a learned potential, on slabs that it relaxed and DFT didn't gives TiSiS (P4/nmm) (face: (0 0 1)) a mean surface energy γ of the equilibrium morphology (slabs relaxed by ML force field, not by DFT) of 1.07 J m⁻², a Wulff area fraction of the main facet family from slabs relaxed with a machine-learning potential but not with DFT of 47 %, a flatness of the Wulff polyhedron based on surface slabs relaxed only with a machine-learned force field of 2.12, an equilibrium morphology elongation (slabs optimised with an ML potential, not with DFT) of 1, a sphericity Ψ of the Wulff construction from slabs optimized with a machine-learned interatomic potential and not with DFT of 0.83 and an area fraction of {001} facets in the Wulff shape (MLIP-relaxed slabs, no DFT relaxation) of 47 %.